Computed values

| Formula | Case | Method | Remark | Solution energy (against a free Ge atom) [eV] |
|---|---|---|---|---|
| interstitial Ge impurity in hydrogenated silicon carbonitride dielectric (amorphous SiCN:H, [H] = 39 at.%) | charge state +1, EF at midgap, averaged over the lowest-energy site of each cell | DD-PBE0 on r2SCAN geometries | not checked against measurements; the glass is a bond-switching model | -1.25 |